Simulation summary

formula	symmetry	case	theory	result
Mg2ZnO3	P-3m1, trigonal	(11-20) in-plane biaxial strain of -1%	PBEsol	softest optical mode frequency at q = 0 (negative if unstable) 144.4 1/cm; orientationally averaged electronic relative permittivity εr,∞ 3.693
Sc2AlN3	I4/mmm	+2% uniaxial strain along [110]	PBE	softest optical mode frequency at q = 0 (negative if unstable) -142.4 1/cm
CdHgS2	P-4m2, tetragonal	-	CHGNet 0.3.0+D3(BJ) (machine-learned potential)	softest optical mode frequency at q = 0 (negative if unstable) 33.43 1/cm
Al5P4Bi	I-4	-	revPBE+D3	softest optical mode frequency at q = 0 (negative if unstable) 99.91 1/cm
wurtzite CdTe	P63mc	+1% biaxial strain in the (0001) plane	Stillinger-Weber (force field)	softest optical mode frequency at q = 0 (negative if unstable) 53.26 1/cm
Na2HCl	R-3m, rhombohedral	+3% (0001) biaxial strain, out-of-plane dimension fixed	PBEsol	softest optical mode frequency at q = 0 (negative if unstable) 117.3 1/cm; orientationally averaged electronic relative permittivity εr,∞ 2.829; directionally averaged long-wavelength refractive index 1.682; birefringence (ne − no) -0.039
HfNiGe	F-43m, cubic	(001) in-plane biaxial strain of +2%	r2SCAN	softest optical mode frequency at q = 0 (negative if unstable) 181.3 1/cm
TlSbZr2O6	Amm2, orthorhombic	-	MACE-MPA-0 (machine-learned potential)	softest optical mode frequency at q = 0 (negative if unstable) -56.68 1/cm